Calculated properties

According to r2SCAN+rVV10, Pm-3m KMgF3(100) on Fd-3m Ge(100), fit 4 has a work of separation per unit area of 0.303 J/m^2, a shortest interatomic distance across the interface of 1.94 Å and an interface dipole Δ of -0.622 eV.
At the r2SCAN+rVV10 with HSE06 band edges level, a tungsten(110)/scheelite-structured calcium tungstate (001) stack shows an electron injection barrier of 1.35 eV.